DFT results

Q: What does an optimally tuned hybrid (PBE-based, with a spin-orbit correction) give for cubic Li2AgSb (F-43m)?
A: The calculated E_g,dir − E_g,fund (OT hybrid functional) is 0.00 eV.

Q: What does an optimally tuned hybrid (PBE-based, with a spin-orbit correction) give for cubic perovskite RbMgF3 (Pm-3m)?
A: The calculated E_g,dir − E_g,fund (OT hybrid functional) is 0.04 eV.

Task: estimate the an optimally tuned hybrid (PBE-based, with a spin-orbit correction) result for tetragonal K2CdSiS4 (I-42m).
Answer: calculated E_g,dir − E_g,fund (OT hybrid functional) 0.10 eV

Q: What does an optimally tuned hybrid (PBE-based) give for orthorhombic SiBPO6 (P212121)?
A: The calculated E_g,dir − E_g,fund (OT hybrid functional) is 0.00 eV, the tuned percentage of short-range HF exchange is 39.0 % and the spread of the Wannier function used for tuning is 1.20 Å².

Q: What does an optimally tuned hybrid (PBE-based, with a spin-orbit correction) give for raspite-type lead tungstate?
A: The calculated E_g,dir − E_g,fund (OT hybrid functional) is 0.03 eV.

Task: estimate the an optimally tuned hybrid (PBE-based, with a spin-orbit correction) result for CsMgF3 (Pm-3m).
Answer: calculated E_g,dir − E_g,fund (OT hybrid functional) 0.00 eV

Task: estimate the an optimally tuned hybrid (PBE-based, with a spin-orbit correction) result for triclinic Pb3TiO5 (P1).
Answer: calculated E_g,dir − E_g,fund (OT hybrid functional) 0.04 eV

Q: What does an optimally tuned hybrid (PBE-based, with a spin-orbit correction) give for hexagonal KLiMoO4 (lithium potassium molybdate) (P63)?
A: The calculated E_g,dir − E_g,fund (OT hybrid functional) is 0.00 eV.

Q: What does an optimally tuned hybrid (PBE-based, with a spin-orbit correction) give for alpha-stannous pyrophosphate?
A: The calculated E_g,dir − E_g,fund (OT hybrid functional) is 0.08 eV.

Q: What does an optimally tuned hybrid (PBE-based, with a spin-orbit correction) give for KLiSb2O6 (P-31m)?
A: The calculated E_g,dir − E_g,fund (OT hybrid functional) is 0.27 eV.

Task: estimate the an optimally tuned hybrid (PBE-based, with a spin-orbit correction) result for CdSc2S4 (Fd-3m).
Answer: calculated E_g,dir − E_g,fund (OT hybrid functional) 0.00 eV

Task: estimate the an optimally tuned hybrid (PBE-based, with a spin-orbit correction) result for tetragonal Rb2MgCdBr6 (P4/m).
Answer: calculated E_g,dir − E_g,fund (OT hybrid functional) 0.23 eV

Q: What does an optimally tuned hybrid (PBE-based, with a spin-orbit correction) give for cubic Au3NbTe4 (P-43m)?
A: The calculated E_g,dir − E_g,fund (OT hybrid functional) is 0.27 eV.

Task: estimate the an optimally tuned hybrid (PBE-based, with a spin-orbit correction) result for hexagonal Li2Te (lithium telluride) (P63/mmc).
Answer: calculated E_g,dir − E_g,fund (OT hybrid functional) 0.59 eV

Task: estimate the an optimally tuned hybrid (PBE-based, with a spin-orbit correction) result for orthorhombic KAs2BrCl6 (Ima2).
Answer: calculated E_g,dir − E_g,fund (OT hybrid functional) 0.08 eV

Task: estimate the an optimally tuned hybrid (PBE-based, with a spin-orbit correction) result for monoclinic Ca2MgMoO6 (P21/c).
Answer: calculated E_g,dir − E_g,fund (OT hybrid functional) 0.07 eV